1. water-solvated [CoI2(H2O)4] complex, octahedral, S = 3/2: ωB97M-V/SMD//B3LYP-D4 with no outer waters minimum Co–I Wiberg bond order 0.23, WBI_max(Co–I) 0.26, smallest WBI between Co and a coordinated water molecule 0.15, max Wiberg BO for Co–aqua bonds 0.16